Simulation summary

Crystal, Case, Theory, Remark, "Core-level Cu 2p3/2 binding energy (from the Fermi level, calibrated to one measured line) [eV]", Core-level Cu 2p3/2 binding-energy shift (relative to the substrate's own line) [eV]
clean Cu(111), "surface Cu atom (bonded to 9 Cu, and to N of the adsorbate; 0.1 Å above the adsorbate-free surface's top heavy atom) beside intact adsorbed 1,2,4-triazole, adsorbed at a surface density of 1.14 × 10¹⁴ per cm²", RPBE ΔSCF on r²SCAN+rVV10 geometries, "its lab check passed, but had no case like this", 932.61, -0.20